{"formula": "alpha-Si3N4", "case": "interstitial Mn", "xc": "r2SCAN with HSE06 band edges", "remark": "a lower state may be missing", "0–0 transition energy for hole capture starting from charge state +1 [eV]": 3.36, "lattice relaxation energy for hole capture by the +1 charge state [eV]": 0.66, "average phonon energy for hole capture in charge state +1 [meV]": 78, "Huang–Rhys factor S (lower bound, hole capture, q = +1)": 8.5, "classical nonradiative hole-trapping barrier (defect charge +1 before capture) [eV]": 2.75, "emission bandwidth at 300 K for hole capture by a center of charge +1 [eV]": 0.56}
{"formula": "cubic BAs", "case": "As-site H", "xc": "HSE06", "0–0 transition energy for hole capture starting from charge state -1 [eV]": 1.03, "lattice relaxation energy for hole capture by the -1 charge state [eV]": 0.10, "average phonon energy for hole capture in charge state -1 [meV]": 65, "Huang–Rhys factor S (lower bound, hole capture, q = -1)": 1.5, "classical nonradiative hole-trapping barrier (defect charge -1 before capture) [eV]": 2.15, "luminescence peak if a centre of charge -1 captures a hole radiatively [eV]": 0.93}